First-principles data

3C-SiC in F-43m, Cu on Si's site, 3C polytype, charge 0, spin 3/2, about Td symmetry, nucleus: Si with 4 C at 1.88 to 1.89 Å, 5.34 Å from the atom with the most spin, mean of 12 alike; DD-PBE0 on HSE06 geometries (remark: the isotropic part lacks core polarization); isotropic part of the ²⁹Si hyperfine tensor: 0.52 MHz; anisotropic part b of the silicon-29 hyperfine interaction (where A∥ = a + 2b): -0.06 MHz
Si (elemental silicon), Te–Al defect pair (Te_{Si}–Al_{Si}), charge 0, spin 1/2, about C3v symmetry, nucleus: Si with 4 Si at 2.35 to 2.36 Å, 5.77 Å from the atom with the most spin, mean of 3 alike; HSE (remark: the cell is far too small for this state; the isotropic part lacks core polarization); isotropic part of the ²⁹Si hyperfine tensor: -21.7 MHz; anisotropic part b of the silicon-29 hyperfine interaction (where A∥ = a + 2b): -0.19 MHz